{"formula": "monoclinic Cu2In3Si2", "sg": "C2/m", "xc": "HSE06", "remark": "doubtful: it relaxed to a cell whose proportions differ from the given one's by over 8%", "density of states within about 0.2 eV of the Fermi level [states/eV per atom]": 0.326}